DFT results

## YScIrZn, (110) film, about 10 Å thick
r²SCAN results
density of electronic states g(E) within roughly 0.2 eV on either side of the Fermi level: 0.796 states/eV per atom

## Sc6CN2, (100) film, about 14 Å thick (on the ordered crystal's own axes)
HSE06 results
density of electronic states g(E) within roughly 0.2 eV on either side of the Fermi level: 0.493 states/eV per atom

## orthorhombic SrMgPd [Pnma, #62], (100) surface plane, 11.3 Å slab
r²SCAN+D3(BJ)-ATM results
density of electronic states g(E) within roughly 0.2 eV on either side of the Fermi level: 0.491 states/eV per atom

## RhAl3 [P63/mmc], (0001) surface, 3.9 Å film
PBEsol results
density of electronic states g(E) within roughly 0.2 eV on either side of the Fermi level: 1.467 states/eV per atom

## orthorhombic Mg2Y3Au2AgIn [Amm2, #38], (110) surface plane, 3.8 Å slab
r²SCAN results
density of electronic states g(E) within roughly 0.2 eV on either side of the Fermi level: 1.003 states/eV per atom

## FePd2Cu [P4/mmm], (110) surface, 7.7 Å film
LDA results
density of electronic states g(E) within roughly 0.2 eV on either side of the Fermi level: 0.813 states/eV per atom
maximum atom-resolved spin moment: 3.096 Bohr magnetons

## cubic ordered NbW0.5Mo0.5 [F-43m, #216]
PBEsol results
density of electronic states g(E) within roughly 0.2 eV on either side of the Fermi level: 0.617 states/eV per atom
mean magnitude of the group velocity on the Fermi surface: 7.770 10⁵ m/s

## NbAuAl [I4mm]
HSE06 results
density of electronic states g(E) within roughly 0.2 eV on either side of the Fermi level: 0.449 states/eV per atom
mean magnitude of the group velocity on the Fermi surface: 4.723 10⁵ m/s